Simulation summary

marcasite-type FeSe2 [Pnnm]; DFT (r2SCAN); G_VRH 102.0 GPa; E_VRH 240.5 GPa; Poisson's ratio (Voigt–Reuss–Hill average) 0.179; speed of sound (longitudinal, polycrystalline) 6.023 km s⁻¹; aggregate shear-wave velocity VS 3.765 km s⁻¹
cubic VAl3N [Pm-3m]; SevenNet-l3i5 (machine-learned potential); G_VRH 29.18 GPa; E_VRH 79.35 GPa; elastic modulus C11 119.2 GPa; elastic modulus C12 81.82 GPa; elastic modulus C44 39.35 GPa; Poisson's ratio (Voigt–Reuss–Hill average) 0.360
rhombohedral ordered ZnS0.5Se0.5 [R3m]; DFT (PBEsol); G_VRH 31.43 GPa; E_VRH 82.23 GPa; elastic modulus C11 121.2 GPa; elastic modulus C12 49.94 GPa; elastic modulus C13 42.65 GPa
hexagonal ordered Hf0.5Zr0.5N [P-6m2]; PET-OMat-S (machine-learned potential); G_VRH 140.7 GPa; E_VRH 352.4 GPa; elastic modulus C11 450.6 GPa; elastic modulus C12 143.1 GPa; elastic modulus C13 117.2 GPa; elastic modulus C33 479.5 GPa
trigonal ordered Sn1.5Ge0.5C [P3m1]; PET-OMAD-S (machine-learned potential); G_VRH 37.13 GPa; E_VRH 97.75 GPa; elastic modulus C11 132.8 GPa; elastic modulus C12 58.85 GPa; elastic modulus C13 63.99 GPa; elastic modulus C33 163.1 GPa
trigonal Mg3HgSTe3 [P3m1]; PET-OMat-S (machine-learned potential); G_VRH 12.80 GPa; E_VRH 34.41 GPa; elastic modulus C11 54.79 GPa; elastic modulus C12 30.07 GPa; elastic modulus C13 26.19 GPa; elastic modulus C33 57.17 GPa
Zr2Ge2PCl [P4mm]; PET-MAD-S 1.6 (machine-learned potential); G_VRH 66.79 GPa; E_VRH 167.0 GPa; elastic modulus C11 179.0 GPa; elastic modulus C12 76.86 GPa; elastic modulus C13 71.88 GPa; elastic modulus C33 205.2 GPa
trigonal TiSn3S4Se4 [P3m1]; PET-OMAD-S+D3(BJ) (machine-learned potential); G_VRH 25.52 GPa; E_VRH 64.61 GPa; elastic modulus C11 120.3 GPa; elastic modulus C12 36.63 GPa; elastic modulus C13 20.86 GPa; elastic modulus C33 53.80 GPa
Fe3Al3S4O4 [R3m]; PET-OMat-S (machine-learned potential); G_VRH 21.18 GPa; E_VRH 59.65 GPa; elastic modulus C11 136.7 GPa; elastic modulus C12 109.3 GPa; elastic modulus C13 72.25 GPa; elastic modulus C33 199.2 GPa
orthorhombic Ti3Pt3Ge2Si [C222]; PET-MAD-S 1.6+D3(BJ) (machine-learned potential); G_VRH 68.73 GPa; E_VRH 181.7 GPa; highest phonon frequency at q = 0 for the cell used in the calculation 356.4 1/cm; energy per atom referenced to the I-4m2 atomic arrangement 0.112 meV atom⁻¹
InScAl2N4 [Pm]; PET-OMat-S (machine-learned potential); G_VRH 75.41 GPa; E_VRH 194.2 GPa; Poisson's ratio (Voigt–Reuss–Hill average) 0.288; speed of sound (longitudinal, polycrystalline) 7.585 km s⁻¹; aggregate shear-wave velocity VS 4.139 km s⁻¹; ΘD (elastic) 588.8 K
NaMnH3 [Pm-3m]; SevenNet-0 (machine-learned potential) (remark: not the ground state); G_VRH 30.59 GPa; E_VRH 77.68 GPa; highest phonon frequency at q = 0 for the cell used in the calculation 1584 1/cm; Poisson's ratio (Voigt–Reuss–Hill average) 0.270; speed of sound (longitudinal, polycrystalline) 5.727 km s⁻¹; aggregate shear-wave velocity VS 3.216 km s⁻¹
trigonal ordered HgS0.5Se0.5 [P3m1]; PET-OMat-S (machine-learned potential); G_VRH 14.64 GPa; E_VRH 39.60 GPa; elastic modulus C11 64.23 GPa; elastic modulus C12 37.28 GPa; elastic modulus C13 30.57 GPa; elastic modulus C33 77.11 GPa
Hg2SeTe [P-4m2]; PET-OMAD-S (machine-learned potential); G_VRH 12.46 GPa; E_VRH 34.22 GPa; elastic modulus C11 69.54 GPa; elastic modulus C12 26.58 GPa; elastic modulus C13 39.88 GPa; elastic modulus C33 54.14 GPa
AuCu3-type YSn3 [Pm-3m], on the lattice of YPb3; DFT (LDA); G_VRH 12.52 GPa; E_VRH 34.25 GPa; elastic modulus C11 51.82 GPa; elastic modulus C12 38.82 GPa; elastic modulus C44 19.38 GPa; Poisson's ratio (Voigt–Reuss–Hill average) 0.368
wurtzite MgO [P63mc]; SevenNet-0 (machine-learned potential); G_VRH 43.48 GPa; E_VRH 115.1 GPa; elastic modulus C11 179.0 GPa; elastic modulus C12 90.52 GPa; elastic modulus C13 81.97 GPa; elastic modulus C33 129.1 GPa; vs lab value: MgO (Fm-3m): shear modulus = 130.8 GPa; MgO (phase not stated): Young's modulus = 310 GPa (single crystal, 298 K, whisker, along whisker axis)
monoclinic ordered Hg0.375Zn0.625O [Pm]; MACE-MPA-0+D3(BJ) (machine-learned potential); G_VRH 23.28 GPa; E_VRH 65.22 GPa; Poisson's ratio (Voigt–Reuss–Hill average) 0.401; speed of sound (longitudinal, polycrystalline) 4.249 km s⁻¹; aggregate shear-wave velocity VS 1.728 km s⁻¹; ΘD (elastic) 241.3 K
face-centered cubic Ru; MACE-MPA-0 (machine-learned potential); G_VRH 214.8 GPa; E_VRH 527.0 GPa; elastic modulus C11 524.3 GPa; elastic modulus C12 220.6 GPa; elastic modulus C44 270.9 GPa; Poisson's ratio (Voigt–Reuss–Hill average) 0.227; vs lab value: Ru (P63/mmc): shear modulus = 176 GPa, Young's modulus = 414 GPa (annealed); Ru (hcp, P63/mmc): Poisson's ratio = 0.25
rock-salt SiC; PET-MAD-S 1.6 (machine-learned potential); G_VRH 251.6 GPa; E_VRH 566.5 GPa; elastic modulus C11 444.0 GPa; elastic modulus C12 156.5 GPa; elastic modulus C44 365.9 GPa; Poisson's ratio (Voigt–Reuss–Hill average) 0.126; vs lab value: SiC (hexagonal, P63mc): Young's modulus = 448 GPa; SiC (phase not stated): shear modulus = 170 GPa (ceramic, sintered plate, average of nine points, ultrasonic pulse-echo); SiC (α, P63mc): Poisson's ratio = 0.142 (ceramic, 298 K, sintered)
rhombohedral Pb3Si [R3m]; PET-MAD-S 1.6 (machine-learned potential); G_VRH 13.47 GPa; E_VRH 36.19 GPa; elastic modulus C11 57.01 GPa; elastic modulus C12 30.35 GPa; elastic modulus C13 27.00 GPa; elastic modulus C33 63.20 GPa
rhombohedral ordered AlP0.5As0.5 [R3m]; GFN1-xTB (tight binding); G_VRH 33.58 GPa; E_VRH 86.63 GPa; elastic modulus C11 122.0 GPa; elastic modulus C12 47.34 GPa; elastic modulus C13 38.04 GPa; elastic modulus C33 127.5 GPa
orthorhombic Y2ScTaO7 [Cmmm]; MACE-MPA-0 (machine-learned potential); G_VRH 77.34 GPa; E_VRH 198.4 GPa
β-HgS [F-43m]; BLYP; G_VRH 14.80 GPa; E_VRH 39.64 GPa; elastic modulus C11 51.46 GPa; elastic modulus C12 35.83 GPa; elastic modulus C44 22.66 GPa; Poisson's ratio (Voigt–Reuss–Hill average) 0.339; vs lab value: C11 = 81.3 GPa (cubic), C12 = 62.2 GPa (β, 300 K), C44 = 26.4 GPa (cubic)
orthorhombic ordered Ta0.5Nb0.5Bi [Imm2]; PW91; G_VRH 43.08 GPa; E_VRH 114.7 GPa; Poisson's ratio (Voigt–Reuss–Hill average) 0.331; speed of sound (longitudinal, polycrystalline) 3.751 km s⁻¹; aggregate shear-wave velocity VS 1.884 km s⁻¹; ΘD (elastic) 219.1 K